DFT results

We ran PBE+D3(BJ) on cubic K<sub>3</sub>TeF in No. 221 (+1.2% biaxial strain parallel to (001)) and found that its calculated energy gap is 2.39 eV.